Computed values

crystal  symmetry  case  method  result
Ca5Pb4Al  P4/mmm, tetragonal  at 1 GPa  r2SCAN+rVV10  volume 27.8 Å^3/atom
InGaWO6  P-31c, trigonal  -  PBEsol  theoretical energy band gap 2.58 eV